Ca2La4Sn2CN (I4/mmm) by r²SCAN → a-axis lattice constant 7.300 Å, c-axis lattice parameter 9.979 Å, density 5.616 g/cm^3, average distance from each atom to its closest neighbor 2.743 Å